Calculated properties

orthorhombic Fe4Rh3Ir (Pmmm) / r2SCAN meta-GGA / mean Bader atomic volume of iron 10.1 Å³ / mean Bader atomic volume of rhodium 16.3 Å³ / mean Bader atomic volume of iridium 18.4 Å³
monoclinic Fe7Ni3 (C2/m) / r2SCAN meta-GGA / 3d-projected local density of states at the Fermi level per eV per iron atom 0.49 / 3d-projected local density of states at the Fermi level per eV per nickel atom 0.76
orthorhombic Sr2Au3Ga (Fmmm) / r2SCAN meta-GGA / N(EF) including spin-orbit coupling 0.54 per eV per atom
Sc3RuAl3Sn2 (P-62m) / r2SCAN meta-GGA / CIE L* 73 / a* coordinate in CIELAB color space 0.00 / CIELAB yellow-blue coordinate b* -7 / chroma (C*ab) 7
tetragonal Rb2CuAuF6 (I4/mmm) / r2SCAN meta-GGA / 2p-projected electron count per F site in the occupied bands 5.7 / centroid of the occupied F 2p PDOS (E_VBM = 0) -4.26 eV
orthorhombic Y6IrCu5 (Cmmm) / r2SCAN meta-GGA / N(EF) 0.64 per eV per atom
tetragonal K3O(NO2) (I4cm) / r2SCAN meta-GGA / K/G 1.94 / longitudinal sound velocity 4.31 km/s / transverse acoustic velocity 2.38 km/s / Debye-averaged speed of sound 2.65 km/s / Debye characteristic temperature 296 K / amorphous limit of the lattice thermal conductivity 0.71 W/(m K)
La5Ga4SnSb10 (P1) / r²SCAN+rVV10 / 5s-projected local density of states at the Fermi level per eV per antimony atom 0.021 / 5p-projected local density of states at the Fermi level per eV per antimony atom 0.16